DFT results

| Formula | Space group | Theory | Result |
|---|---|---|---|
| Sn5S2Br6 | C2/m, no. 12 | r²SCAN+rVV10 | electron mass within layers 0.47 m_e; electron density of states mass 0.87 m_e; effective density of conduction states at 300 K 2e+19 per cm³; distance to the next conduction band 0.61 eV; hole mass 1.2 m_e; hole mass within layers 2.5 m_e |
| Pd2HfSb | P63/mmc, no. 194 | r2SCAN | mean Bader basin volume (Pd) 18.8 Å³; mean Bader basin volume (Hf) 14.5 Å³; mean Bader basin volume (Sb) 21.7 Å³ |